Computed values

hybrid DFT (HSE06) predicts that Pd3AuInSn (P3m1) has a formation energy of -0.61 eV per atom.

DFT (PBEsol) gives TiCo$_{2}$Al$_{2}$ (I4/mmm, No. 139) a formation energy of -0.33 eV per atom.

SCAN+rVV10 predicts that NbTiRuC (P$\bar{6}$m2, No. 187) has a formation energy of -0.57 eV per atom.

MACE-MPA-0 (machine-learned potential) gives scandium disilicide (ScSi$_{2}$) (P6/mmm, No. 191) a formation energy of -0.37 eV per atom.